Simulation summary

| crystal | case | theory | remark | transition-state Mo–Cl bond length for the bond being broken [Å] | net atomic Bader charges summed over the adsorbate in the transition state [e] | ZPE(TS) − ZPE(reactant state) [eV] |
|---|---|---|---|---|---|---|
| MoCl₅(ads) → MoCl₄(ads) + Cl(ads) on Mo(321) at a H precoverage of 10.8 nm⁻² | 1.11 nm² cell | rev-vdW-DF2 | the saddle has no imaginary mode on a rigid slab; the layer rearranges into a higher form than its reference, and a lower one may exist; further bonds break past the saddle | 3.14 | -1.72 | -0.01 |